Simulation summary

[vdW-DF2] Rb2Mg2H4ClF (space group I4/mmm) (remark: doubtful: the cell and its end members may not have kept one structure): energy of mixing from RbMgH2F and RbMgH2Cl in the P4/mmm structure = 26.73 meV/atom